{"compound": "Pd4Ag5", "space_group": "I4/mmm", "system": "(001) slab, 7.9-Å-thick slab", "method": "hybrid DFT (HSE06)", "calculated band gap [eV]": 0.00}
{"compound": "Pt2Ni", "space_group": "I4/mmm", "system": "(001) slab, 16.5-Å-thick slab", "method": "HSEsol", "magnetic moment [μB/atom]": 0.58}
{"compound": "CaAu5GaGe", "space_group": "Imm2", "method": "DFT (r2SCAN)", "remark": "doubtful: the cell and its end members may not have kept one structure", "energy of mixing from CaAu5Ga2 and CaAu5Ge2 in the Immm structure [meV/atom]": 0.564}
{"compound": "Cd4ZnSe5", "space_group": "R3m", "method": "Stillinger-Weber (force field)", "volume [Å³/atom]": 26.6}
{"compound": "Pb8S3Se4Te", "space_group": "P4/mmm", "system": "Cl substituting for Se (site 2 of 2), substituted fraction x = 1/8", "method": "hybrid DFT (HSE06)", "remark": "doubtful", "net spin moment of the cell [μB]": 0.000, "largest spin moment on one atom [μB]": 0.000}
{"compound": "Hf2Ga5", "space_group": "P4/mbm", "system": "(100) surface, 14.0 Å film", "method": "DFT-LDA", "remark": "doubtful: it includes the strain energy of another functional's geometry", "surface energy [J/m2]": 1.75}
{"compound": "TeSe3O", "space_group": "P1", "system": "I substituting for Se (site 4 of 6), substituted fraction x = 1/18", "method": "DFT-LDA", "remark": "doubtful: the moment doesn't fit the electron count, so bands are partly filled on this k-mesh", "net spin moment of the cell [μB]": 0.683, "largest spin moment on one atom [μB]": 0.133}
{"compound": "Y2ScZr3N6", "space_group": "C2/m", "system": "(010) slab, 9.8-Å-thick slab", "method": "HISS+SOC", "calculated band gap [eV]": 0.00}